{"formula": "PdNiGe2", "sg": "Pmc21", "case": "(010) surface, 6.0 Å film", "xc": "GGA-PBE", "electronic DOS in a window of about ±0.2 eV centered on the Fermi energy [states/eV per atom]": 0.537}